Calculated properties

CN2Nb2Ta (Imm2) | PET-MAD-S 1.6 (machine-learned potential) | lowest optical phonon at the zone centre (negative if imaginary) 24.05 cm⁻¹
Au3CuSn4 intermetallic (C2/m) | MACE-MPA-0 (machine-learned potential) | lowest optical phonon at the zone centre (negative if imaginary) 33.32 cm⁻¹